First-principles data

crystal & symmetry & case & theory & remark & surface energy [J/m2] \\
\hline
L12 NbRh$_3$ (1 1 1) surface & - & 6.7 Å slab & DFT-LDA & doubtful: it includes the strain energy of another functional's geometry & 2.8 \\
ordered Hf$_{0.5}$Ti$_{1.5}$P (1 0 0) surface & #107 & 3.6 Å slab & HSE & doubtful: it includes the strain energy of another functional's geometry & 2.2 \\
PdNi (0 0 1) surface & #12 & 13.0 Å slab & MEAM (force field) & - & 1.8 \\
Rh$_2$MoO$_6$ (0 0 1) surface & #136 & 13.5 Å slab & GGA-PBEsol & - & 1.6 \\
CuTa2O6 & Imm2 & (100) surface, 5.7 Å film & r²SCAN & - & 0.8 \\
Mg$_5$In$_6$Ga (0 0 1) surface & #71 & 6.7 Å slab & r²SCAN & - & 0.7 \\
MgB$_2$C$_2$ (0 0 1) surface & #58 & 5.5 Å slab & r²SCAN+D3(BJ) & - & 2.8 \\
BaH$_2$TeO$_2$F$_4$ (1 0 0) surface & #31 & 8.2 Å slab & rMS-RPBEl & doubtful: it includes the strain energy of another functional's geometry & 0.1 \\
MgCu4P2 & P42/mnm & (001) surface, 9.3 Å film & GGA-PBEsol & - & 1.1 \\
Ca$_2$NF (calcium nitride fluoride) & #227 & (0 0 1)-oriented surface, 12.3 Å slab & PBEsol+D3(BJ) & doubtful: it includes the strain energy of another functional's geometry & 1.1 \\
Ti3AuAl2 & P4/mmm & (110) surface, 8.0 Å film & vdW-DF3-opt1 & doubtful: it includes the strain energy of another functional's geometry & 1.9 \\
ordered Sc$_{0.8}$Ga$_{0.2}$N (0 0 1) surface & #71 & 7.8 Å slab & r²SCAN & - & 3.2 \\
CsZnAs (11$\bar{2}$0) surface & #187 & 10.6 Å slab & PBEsol+D3 & doubtful: it includes the strain energy of another functional's geometry & 0.5 \\
Y3Sb2Se & P-3m1 & (11-20) surface, 6.4 Å film & GGA-PBEsol & - & 1.1 \\
CoVS$_3$ (1 0 0) surface & #11 & 5.8 Å slab & GAM & doubtful: it includes the strain energy of another functional's geometry & 0.4 \\
LaGa$_3$ (1 0 0) surface & #12 & 10.9 Å slab & PET-OMat-S (machine-learned potential) & - & 0.7 \\
IrNi$_2$ (0 0 1) surface & #139 & 5.1 Å slab & HSE12 & doubtful: it includes the strain energy of another functional's geometry & 2.4 \\
TlCrVI$_6$ (11$\bar{2}$0) surface & #149 & 14.2 Å slab & DFT-LDA & doubtful: it includes the strain energy of another functional's geometry & 0.3 \\
Li$_2$TlAsI$_6$ (11$\bar{2}$0) surface & #148 & 10.8 Å slab & HSE12s & doubtful: it includes the strain energy of another functional's geometry & 0.1 \\
Zr$_2$AlC (11$\bar{2}$0) surface & #166 & 9.9 Å slab & DFT-LDA & doubtful: it includes the strain energy of another functional's geometry & 2.4 \\
Ga4SiO8 & C2/m & (001) surface, 7.5 Å film & MACE-MPA-0 (machine-learned potential) & - & 1.1 \\
Ti$_8$Al (0 0 1) surface & #139 & 7.9 Å slab & vdW-DF3-opt2 & doubtful: it includes the strain energy of another functional's geometry & 2.0 \\
Ta3Pt4 & I4/mmm & (110) surface, 7.1 Å film & r²SCAN+SOC & doubtful: it includes the strain energy of another functional's geometry & 2.0 \\
MgMn2F6 & R-3 & (0001) surface, 10.1 Å film & r²SCAN+rVV10 & - & 0.2 \\